At the DFT-PBE level, K2PtC2 (P-3m1) shows a lowest Γ-point phonon frequency excluding acoustic modes (imaginary reported as negative) of 52.12 1/cm. According to DFT-r2SCAN, cubic thallous fluoride (Fm-3m, No. 225) has an electron effective mass m* of 0.27 m_0. At the DFT (LDA) level, trigonal MgZn5O6 (P3m1, No. 156) shows a theoretical Eg (direct) of 1.038 eV. At the rev-vdW-DF2 level, rhombohedral GeIn2S2Te2 (R3m, No. 160) shows an atomic volume of 25.7 Å3/atom. At the DFT-PBE level, orthorhombic Rb2Bi3 (Fmmm, No. 69) (remark: without LO-TO splitting) shows a maximum zone-center phonon frequency (no LO-TO splitting) of 120 1/cm. At the DFT-PBEsol level, marcasite-type iron diphosphide (Pnnm, No. 58) shows a lowest Γ-point phonon frequency excluding acoustic modes (imaginary reported as negative) of 208.3 1/cm. At the DFT-PBEsol level, rhombohedral ordered Ga0.5Al0.5As0.25Sb0.75 (R3m, No. 160) (-1.5% biaxial strain in the (0001) plane) shows an energy difference ΔE with respect to the unstrained lattice of 4.881 meV/atom and an avg. in-plane stress (+ = tension) of -1.879 GPa. According to DFT-PBEsol, orthorhombic BaSrNbTiO6 (Pmmm, No. 47) has an atomic volume of 12.7 Å3/atom.